Computed values

formula, space group, method, remark, enthalpy of formation [eV per atom]
ZnGa2S2Se2, Cmm2, SevenNet-0+D3(BJ) (machine-learned potential), -, -0.7
CuGaW2O8, P2, PBEsol, -, -1.9
In4PN3, P-43m, PBEsol, -, 0.1
ordered Mg0.5Zn0.5SiO3, Cm, MACE-MPA-0 (machine-learned potential), -, -2.6
HfSnS4, Cm, PBEsol, -, -0.8
CuPtNiAl3, Amm2, r2SCAN, -, -0.7
LaYRu6Sn4, P6/mmm, vdW-DF2, -, 0.0
Pd3NiGeSi3, Pm, PET-OMat-S (machine-learned potential), -, -0.5
ordered In0.5Ga0.5Te, R-3m, revPBE+D3, doubtful: it includes the strain energy of another functional's geometry, -0.3
AlB5N6, P-6m2, MACE-MPA-0 (machine-learned potential), doubtful: it includes the strain energy of another functional's geometry, -0.8
La2Ag3Pd3Al4, Amm2, PBEsol, doubtful: it includes the strain energy of another functional's geometry, -0.6
RuRh2Ni3Al6, Pmm2, SevenNet-0 (machine-learned potential), -, -0.8
LiO4I, I41/a, revPBE, doubtful: it includes the strain energy of another functional's geometry, -0.4
Al3AsSb2, I-4m2, PET-OMAD-S (machine-learned potential), -, -0.2
TaSi2Ge3, P3m1, PBE, -, 0.4
TaSi4C5, R3m, SCAN, doubtful: it includes the strain energy of another functional's geometry, -0.1